Computed values

formula	method	remark	solute segregation energy from the preferred site in bulk ruthenium (negative for binding) [eV]
Ni diffusion along the (112̄4)[11̄00] symmetric tilt grain boundary in hcp Ru	r²SCAN	this method missed its lab check	-0.36